{"formula": "a rearranged form of hydroxylated hexagonal La2O3(0001), with OH, after replacing 5.0 OH per nm² by Br", "case": "1.20 nm² cell", "xc": "r2SCAN+rVV10", "remark": "a rebuilt layer, which a real surface needn't reach; from a provisional projection", "mean ICOHP of the intact La–O back bonds before modification, for surface La bonded to 2 Br of the added atoms [eV]": -3.24, "post-modification mean ICOHP of surviving back bonds to O at surface La bonded to 2 added Br [eV]": -3.01}
{"formula": "originally bare rutile-type GeO2(110) slab with 5.6 O nm⁻² removed and 2 Br added in place of each", "case": "lateral cell area of 1.07 nm²", "xc": "r2SCAN+rVV10", "remark": "a rebuilt layer, which a real surface needn't reach; from a provisional projection; sensitive to the slab's thickness", "mean ICOHP of the intact Ge–O back bonds before modification, for surface Ge bonded to 1 Br of the added atoms [eV]": -4.57, "post-modification mean ICOHP of surviving back bonds to O at surface Ge bonded to 1 added Br [eV]": -7.61}